DFT results

1. RbLiCl2 (C2/c): PBE0 calculated energy gap 6.93 eV
2. Bi₃In₅Sn (P-43m), (110)-oriented surface: r2SCAN+rVV10 surface energy per unit area 0.47 J m-2
3. Co₂CuFeO₅ (Cmcm): r2SCAN+U cell volume per atom 11.0 Å³/atom
4. Rh2O3(II)-type ferric oxide: r2SCAN shear modulus G 88 GPa, tensile modulus 230 GPa; vs lab value: Fe2O3 (hematite, R-3c): Young's modulus = 200 GPa (approximate); Fe2O3 (trigonal, R-3c): shear modulus = 93 GPa (293 K, polycrystal average from single-crystal data)
5. CaCu₃Ge₄O₁₂ (Im-3): HSE06 calculated energy gap 3.84 eV
6. Mn₃N₄Re (P-43m): r2SCAN shear modulus G 44 GPa, tensile modulus 117 GPa
7. NiAuTe (Pnma): r2SCAN+rVV10 E_form 0.02 eV per atom
8. BiRh₂Si₃ (P-3m1): r2SCAN E_form -0.41 eV per atom
9. Rh₂Se₅Si (R-3m): r2SCAN+rVV10 mass per unit volume 5.96 g/cm^3, decomposition energy ΔEd (compound minus competing phases) 179 meV/atom, cohesive energy (E_coh) 4.11 eV per atom, DOS at the Fermi level 0.14 per eV per atom
10. LaZnO2 (P21/m): r2SCAN cell volume per atom 14.6 Å³/atom
11. NaNiO₁₂Sr₆Ti₂ (R32): r2SCAN mass per unit volume 4.93 g/cm^3, cohesive energy (E_coh) 5.59 eV per atom
12. CrNTi (P4/nmm): r2SCAN frequency of the lowest-lying optic mode at the zone centre 184 cm^-1, maximum phonon frequency ω_max at the Gamma point (no NAC) 655 cm^-1
13. C₃Ca₃Te (P-6m2): r2SCAN+rVV10 E_form -0.64 eV per atom
14. iron(III) selenide (P-3m1): r2SCAN shear modulus G 25 GPa, tensile modulus 66 GPa
15. CaO₉Ti₄ (P4/n): HSE06 calculated minimum direct band gap 4.37 eV
16. Ni₃O₅Sn (Pc): r2SCAN+U+rVV10 cell volume per atom 10.2 Å³/atom